Calculations on SrCa$_2$ (P$\bar{3}$m1) with r2SCAN yield an unsigned quadrupole coupling constant (QCC) of Ca of 0.233 MHz and a position of the highest-frequency peak in the calcium NQR spectrum of 0.050 MHz.

With r2SCAN, we obtain for HfOS (P4/nmm) an unsigned quadrupole coupling constant (QCC) of O of 1.31 MHz, a position of the highest-frequency peak in the oxygen NQR spectrum of 0.392 MHz, an electric field gradient (EFG) V$_{zz}$ at sulfur nuclei of -0.89 ×10²¹ V/m², a η$_Q$(S) of 0.00, an unsigned quadrupole coupling constant (QCC) of S of 1.49 MHz and a position of the highest-frequency peak in the sulfur NQR spectrum of 0.747 MHz.

Calculations on CuInSb$_2$S$_5$ (Cmc2$_1$) with r2SCAN yield an unsigned quadrupole coupling constant (QCC) of In of 219 MHz and a position of the highest-frequency peak in the indium NQR spectrum of 35.9 MHz.

With r2SCAN, we obtain for SrRhCuZn (R3m) an unsigned quadrupole coupling constant (QCC) of Zn of 24.1 MHz and a position of the highest-frequency peak in the zinc NQR spectrum of 7.23 MHz.

Calculations on CsGa(SeO$_4$)$_2$ (P$\bar{3}$) with r2SCAN yield an unsigned quadrupole coupling constant (QCC) of Ga of 1.74 MHz, a position of the highest-frequency peak in the gallium NQR spectrum of 0.872 MHz, an electric field gradient (EFG) V$_{zz}$ at selenium nuclei of -6.72 ×10²¹ V/m² and a η$_Q$(Se) of 0.00.

With r2SCAN+rVV10, we obtain for Rb$_2$BaNp$_2$S$_7$ (I4/mmm) an unsigned quadrupole coupling constant (QCC) of Ba of 8.53 MHz and a position of the highest-frequency peak in the barium NQR spectrum of 4.32 MHz.

Calculations on RbPbIBr2 (P4/mbm) with r2SCAN+rVV10 yield an unsigned quadrupole coupling constant (QCC) of Br of 132 MHz and a position of the highest-frequency peak in the bromine NQR spectrum of 66.2 MHz.

With r2SCAN, we obtain for Ti$_2$NbP (Cmcm) an unsigned quadrupole coupling constant (QCC) of Nb of 42.5 MHz, a position of the highest-frequency peak in the niobium NQR spectrum of 7.07 MHz, an electric field gradient (EFG) V$_{zz}$ at phosphorus nuclei of 1.66 ×10²¹ V/m² and a η$_Q$(P) of 0.30.

With r2SCAN, we obtain for Mg$_2$Pd$_2$In (R$\bar{3}$m) an unsigned quadrupole coupling constant (QCC) of Pd of 78.4 MHz, a position of the highest-frequency peak in the palladium NQR spectrum of 23.5 MHz, an electric field gradient (EFG) V$_{zz}$ at indium nuclei of 9.38 ×10²¹ V/m², a η$_Q$(In) of 0.00, an unsigned quadrupole coupling constant (QCC) of In of 175 MHz and a position of the highest-frequency peak in the indium NQR spectrum of 29.2 MHz.

With r2SCAN+rVV10, we obtain for BaCaS2 (P4/nmm) an unsigned quadrupole coupling constant (QCC) of Ca of 2.64 MHz and a position of the highest-frequency peak in the calcium NQR spectrum of 0.567 MHz.

With r2SCAN, we obtain for BaLa2MgCo (P4/mmm) an unsigned quadrupole coupling constant (QCC) of La of 25.4 MHz, a position of the highest-frequency peak in the lanthanum NQR spectrum of 5.37 MHz, an electric field gradient (EFG) V$_{zz}$ at magnesium nuclei of -2.82 ×10²¹ V/m², a η$_Q$(Mg) of 0.00, an unsigned quadrupole coupling constant (QCC) of Mg of 13.6 MHz and a position of the highest-frequency peak in the magnesium NQR spectrum of 4.07 MHz.

With r2SCAN+U, we obtain for Cs$_2$Mn(AsO$_4$)(CO$_3$) (P2$_1$/m) an unsigned quadrupole coupling constant (QCC) of As of 77.7 MHz and a position of the highest-frequency peak in the arsenic NQR spectrum of 40.1 MHz.